First-principles data

Within r2SCAN meta-GGA, Tl5SbO5 [Cmc21] is found to have a m*_DOS,e of 0.95 mₑ, an electron effective mass in the lightest direction of 0.66 mₑ, an electron effective mass in the heaviest direction of 1.64 mₑ, a vertical energy gap from the conduction band edge to the next band up of 0.39 eV, a m*_DOS,h of 3.00 mₑ and an effective hole mass m_h* along the direction of smallest mass of 1.67 mₑ.
lanthanum oxytelluride [I4/mmm, No. 139] was studied in r2SCAN meta-GGA, where its m*_DOS,e equals 4.04 mₑ, its electron effective mass in the lightest direction equals 1.52 mₑ, its electron effective mass in the heaviest direction equals 3.12 mₑ, its vertical energy gap from the conduction band edge to the next band up equals 0.11 eV, its m*_DOS,h equals 3.34 mₑ and its effective hole mass m_h* along the direction of smallest mass equals 0.42 mₑ.